Crystal	Symmetry	Case	Method	Result
Si defect model 819060 (atoms added: 2 B and 1 N, atoms removed: 2 Si, net charge: −1)	-	-	r²SCAN	net change in energy since the start -0.54 eV
CuI	Pbam	Te atom occupying an I lattice site	the study of a defect (r²SCAN+rVV10, against HSE06's band edges)	defect formation energy (DFE) with EF at the center of the band gap, under defect-favoring growth conditions 0.01 eV
BaNi4In	F-43m	-	r²SCAN	E_form 0.1 eV atom⁻¹
GeSi alloy (Si fraction: 50%, dopant: Ga, doping level: 10^17.9/cm³, growth temperature: 750 °C)	-	-	r²SCAN	log₁₀ of the hole density in cm⁻³ 17.81; thermodynamic supersaturation -0.883 eV